Calculated properties

When a regular Al-O bond near the interface between a-Al2O3 and the bixbyite-structure In2O3(001) beneath it (2.0 Å into the amorphous Al2O3 from interface 2, total charge 0, reaction: Al-O + H2 → Al-H + H-O) is calculated with r2SCAN + transition-state theory with a kT/h prefactor (remark: one path at one site in one model; may include a change elsewhere in the stack; an end point may not be fully relaxed; not checked against measurements), the log10 of the zero-point-corrected reverse rate per second (at 125 °C) is 6.9 and the log10 of the zero-point-corrected reverse rate per second (at 400 °C) is 9.6.
When near-interfacial V_O in an amorphous Al2O3/InGa3Zn2O8 bilayer, both layers amorphous (0.8 Å into the amorphous InGa3Zn2O8 from interface 2, total charge 0, reaction: the O vacancy + H2 → 2 H on its cations) is calculated with HSE06 + transition-state theory with a kT/h prefactor (remark: one path at one site in one model; not checked against measurements), the log10 of the zero-point-corrected reverse rate per second (at 125 °C) is -4.9 and the log10 of the zero-point-corrected reverse rate per second (at 400 °C) is 2.6.
We ran RPBE + transition-state theory with a kT/h prefactor on a carbon dangling bond (C on a top-layer Si site, with three C neighbors) near the interface between SiO2 and the polar faces of 4H-SiC (model 4) (0.9 Å into the 4H-SiC from interface 1, the Si face, (0001), of 4H-SiC against SiO2, total charge 0, reaction: C-H + H2O → C-OH + H2) (remark: one path at one site in one model; the products have a lower arrangement; not checked against measurements) and found that its log10 of the zero-point-corrected reverse rate per second (at 125 °C) is -5.5 and its log10 of the zero-point-corrected reverse rate per second (at 400 °C) is 2.2.
When a regular Si-Si bond near the SiO2/Si0.75Ge0.25(001) interface with Si0.75Ge0.25 strained to Si (1.6 Å into the Si0.75Ge0.25 from interface 1, total charge 0, reaction: Si-Si + NH3 → Si-NH2 + H-Si) is calculated with HISS + transition-state theory with a kT/h prefactor (remark: one path at one site in one model; the bonds that change differ from those named; not checked against measurements), the log10 of the zero-point-corrected reverse rate per second (at 125 °C) is -10.5 and the log10 of the zero-point-corrected reverse rate per second (at 400 °C) is -0.7.
When a Si dangling bond (backed by two Ge and one O) near the interface of HfO2/SiO2 on Si0.75Ge0.25(001) strained to Si (0.4 Å into the Si0.75Ge0.25 from interface 4, the lower (001) face of Si0.75Ge0.25 against SiO2, total charge +1, reaction: Si-H → bare Si + H in a nearby bond) is calculated with r2SCAN + transition-state theory with a kT/h prefactor (remark: one path at one site in one model; the bonds that change differ from those named; the same calculation in HSE06 missed its lab check), the log10 of the zero-point-corrected reverse rate per second (at 125 °C) is 0.3 and the log10 of the zero-point-corrected reverse rate per second (at 400 °C) is 5.7.
When Ge dangling-bond defect of the Ge_2O≡Ge type near the interface of Al2O3 on Ge(001) (0.3 Å into the Ge from interface 2, the lower (001) face of Ge against Al2O3, total charge +1, reaction: Ge-H + H on an anion → bare Ge + H2) is calculated with HISS + transition-state theory with a kT/h prefactor (remark: one path at one site in one model; the atom ends bonded to another, not bare; not checked against measurements), the log10 of the zero-point-corrected reverse rate per second (at 125 °C) is 10.9 and the log10 of the zero-point-corrected reverse rate per second (at 400 °C) is 12.0.
We ran r2SCAN+rVV10 + transition-state theory with a kT/h prefactor on an O vacancy near the interface of amorphous La2O3 on amorphous SiO2 (0.5 Å into the amorphous La2O3 from interface 1, total charge 0, reaction: the O vacancy + H2 → 2 H on its cations) (remark: one path at one site in one model; not checked against measurements) and found that its log10 of the zero-point-corrected reverse rate per second (at 125 °C) is 0.4 and its log10 of the zero-point-corrected reverse rate per second (at 400 °C) is 5.7.
We ran r2SCAN + transition-state theory with a kT/h prefactor on an O vacancy near the interface of Si4O5N2 on Si(001) (4.7 Å into the amorphous Si4O5N2 from interface 1, total charge 0, reaction: among the atoms of Si-Si + H2O, a step that breaks O-H and forms Si-H) (remark: one path at one site in one model; a more direct path may be much lower; may include a change elsewhere in the stack; not checked against measurements) and found that its log10 of the zero-point-corrected reverse rate per second (at 125 °C) is -32.2 and its log10 of the zero-point-corrected reverse rate per second (at 400 °C) is -13.6.
We ran HISS + transition-state theory with a kT/h prefactor on near-interface V_O in a Hf0.5Zr0.5O2/SiO2/Si(001) heterostructure (4.6 Å into the amorphous Hf0.5Zr0.5O2 from interface 2, the first interface of SiO2 with Hf0.5Zr0.5O2, total charge +1, reaction: H in the O vacancy → the vacancy + H on a nearby anion) (remark: one path at one site in one model; an end point may not be fully relaxed; more than one step, with one saddle converged; the end differs between HSE06 and r2SCAN; not checked against measurements) and found that its log10 of the zero-point-corrected reverse rate per second (at 125 °C) is 5.7 and its log10 of the zero-point-corrected reverse rate per second (at 400 °C) is 8.9.
When an O vacancy near the interface of amorphous Y2O3 on amorphous SiO2 (0.7 Å into the amorphous Y2O3 from interface 1, total charge +1, reaction: H in the O vacancy → the vacancy + H on a nearby anion) is calculated with HSE06 + transition-state theory with a kT/h prefactor (remark: one path at one site in one model; the products have a lower arrangement; not checked against measurements), the log10 of the zero-point-corrected reverse rate per second (at 125 °C) is 4.7 and the log10 of the zero-point-corrected reverse rate per second (at 400 °C) is 8.3.
When an O vacancy near the interface of amorphous HfO2 on amorphous In2O3 (2.0 Å into the amorphous HfO2 from interface 1, total charge +1, reaction: H in the O vacancy → the vacancy + H on a nearby anion) is calculated with r2SCAN + transition-state theory with a kT/h prefactor (remark: one path at one site in one model; the products have a lower arrangement; not checked against measurements), the log10 of the zero-point-corrected reverse rate per second (at 125 °C) is 4.1 and the log10 of the zero-point-corrected reverse rate per second (at 400 °C) is 8.0.
When Si dangling-bond defect of the Si_2O≡Si type near the interface of SiO2 on Si(001) (1.2 Å into the Si from interface 1, total charge 0, reaction: Si-H + H2O → Si-OH + H2) is calculated with r2SCAN + transition-state theory with a kT/h prefactor (remark: one path at one site in one model; the products have a lower arrangement; not checked against measurements), the log10 of the zero-point-corrected reverse rate per second (at 125 °C) is -0.7 and the log10 of the zero-point-corrected reverse rate per second (at 400 °C) is 5.1.